Computed values

Calculations on PtIrScAl (F-43m) with PBEsol yield an electronic density of states near the Fermi level (within about 0.2 eV) of 0.587 states/eV per atom, an average vF of 5.116 10⁵ m/s, a ħω_p (directional average) of 5.753 eV and an orientationally averaged ρλ figure of merit of 9.322 10⁻¹⁶ Ω m².

Calculations on CrTa5 (C2/m) with HSE06 yield an electronic density of states near the Fermi level (within about 0.2 eV) of 0.844 states/eV per atom, a modulus of rigidity (Hill average) of 47.17 GPa, an aggregate Young's modulus Y (VRH) of 131.4 GPa, a νH of 0.393, a longitudinal sound velocity vl (polycrystalline) of 4.159 km s⁻¹ and a speed of sound (shear waves, polycrystal) of 1.744 km s⁻¹.

Calculations on NbMo2 (Fmmm) with revTPSS yield an electronic density of states near the Fermi level (within about 0.2 eV) of 0.525 states/eV per atom and an average vF of 7.903 10⁵ m/s.

Calculations on Au3Lu2Ca (P4/mmm) with SCAN+rVV10 yield an electronic density of states near the Fermi level (within about 0.2 eV) of 0.521 states/eV per atom.

With r²SCAN, we obtain for Pt2IrNb3 (P4/mmm) an electronic density of states near the Fermi level (within about 0.2 eV) of 0.632 states/eV per atom.

With rev-vdW-DF2, we obtain for VRuCoSi3 (R3m) (at 3 GPa) an electronic density of states near the Fermi level (within about 0.2 eV) of 0.707 states/eV per atom.

With r2SCAN+rVV10, we obtain for Ga3Al2P4Bi (R3m) an electronic density of states near the Fermi level (within about 0.2 eV) of 0.090 states/eV per atom.

Calculations on Co4CuFeSc2C2 (I4/mmm) (4 GPa) with r²SCAN yield an electronic density of states near the Fermi level (within about 0.2 eV) of 0.555 states/eV per atom.

With HSE06, we obtain for alpha-IrV an electronic density of states near the Fermi level (within about 0.2 eV) of 0.145 states/eV per atom.

With HSE06, we obtain for AlZnSr4 (P4/mmm) (in the unit cell of Ca4ZnAl) (remark: doubtful) an electronic density of states near the Fermi level (within about 0.2 eV) of 0.447 states/eV per atom.

Calculations on AlB3N3As (Cm) (in the unit cell of AlB3N3P) with AM05 yield an electronic density of states near the Fermi level (within about 0.2 eV) of 0.138 states/eV per atom.

Calculations on AlRuMo2 (P4mm) with LDA yield an electronic density of states near the Fermi level (within about 0.2 eV) of 0.810 states/eV per atom and an average vF of 2.995 10⁵ m/s.

With MS-B86bl, we obtain for AuZn4 (I4/mmm) an electronic density of states near the Fermi level (within about 0.2 eV) of 0.237 states/eV per atom.

With r²SCAN, we obtain for LiLaCoAl2 (P4/mmm) an electronic density of states near the Fermi level (within about 0.2 eV) of 0.511 states/eV per atom.

Calculations on PbGe3 (Cmcm) with PBEsol yield an electronic density of states near the Fermi level (within about 0.2 eV) of 0.107 states/eV per atom, a modulus of rigidity (Hill average) of 28.34 GPa, an aggregate Young's modulus Y (VRH) of 71.71 GPa, a νH of 0.265, a longitudinal sound velocity vl (polycrystalline) of 3.688 km s⁻¹ and a speed of sound (shear waves, polycrystal) of 2.084 km s⁻¹.

With optB88-vdW, we obtain for LaNiSn (P4/nmm) an electronic density of states near the Fermi level (within about 0.2 eV) of 0.692 states/eV per atom.